Within DFT-r2SCAN, an O vacancy near the interface of SiO2 on 4H-SiC(11-20) (4.9 Å into the amorphous SiO2 from interface 1, at a site bonded to 2 Si, Fermi level at the VBM of 4H-SiC, against O2 molecules) (remark: one site in one model; not converged with the cell's size; not checked against measurements) is found to have a defect formation energy E_f for q = +2 of 3.60 eV.
Within DD-PBE0, amorphous indium zinc oxide (1:5 In:Zn) with one O replaced by Cl (site: O, original coordination: 2 Zn (1.98, 2.01 Å) + 2 In (2.16, 2.23 Å), Fermi level: CBM, reference states: ½Cl2 and ½O2) (remark: a learned potential made the glass; not checked against measurements; one site in one model) is found to have an E^f (q = +1) of 1.58 eV.
Within r2SCAN+rVV10//rev-vdW-DF2, iPr-amd adsorbed on Co/Si-terminated CoSi2(110) (iPr-amd: N,N'-diisopropylacetamidinate) (remark: the same calculation in rev-vdW-DF2 missed its lab check) is found to have a formation energy w.r.t. CH4(g) + NH3(g) + H2(g) of 5.77 eV.
Within DFT-HSE06, interstitial H near the interface of amorphous HfO2 on amorphous In3GaZn2O8 (6.3 Å into the amorphous In3GaZn2O8 from interface 1, bonded to 1 O at charge +1, bonded to 2 In at charge -1, Fermi level at the VBM of amorphous In3GaZn2O8, against H2 molecules) (remark: one site in one model; not checked against measurements) is found to have a defect formation energy E_f for q = +1 of -2.86 eV and a defect formation energy E_f for q = 0 of 2.31 eV.
Within HISS, interstitial O atom in the vicinity of the a-HfO2/a-SiO2 interface (0.7 Å into the amorphous SiO2 from interface 2, bonded to 1 Hf + 1 Si at charge 0, bonded to 2 Hf + 1 Si at charge -2, Fermi level at the VBM of amorphous HfO2, against O2 molecules) (remark: one site in one model; the defect moves or rebonds away from this site; not checked against measurements) is found to have a defect formation energy E_f for q = 0 of 0.45 eV.
CHCO adsorbed on the Mo(321) surface was studied in r2SCAN+rVV10//rev-vdW-DF2 (remark: the same calculation in rev-vdW-DF2 missed its lab check), where its formation energy w.r.t. CH4(g) + H2O(g) + H2(g) equals 1.14 eV.
interstitial H near the interface of Si4O5N2 on Si(001) (2.4 Å into the Si from interface 1, bonded to 2 Si at charge +1, bonded to 1 Si at charge -1, Fermi level at the VBM of Si, against H2 molecules) was studied in DFT-HSE06 (remark: one site in one model; not checked against measurements), where its defect formation energy E_f for q = 0 equals 1.64 eV.
Within optB88-vdW//rev-vdW-DF2, the Si-terminated C49-TiSi2(021) slab (cell edges a < c < b) with adsorbed CH3CCH3 (remark: the same calculation in rev-vdW-DF2 missed its lab check) is found to have an E_form using CH4 gas and H2 gas as references of 2.08 eV.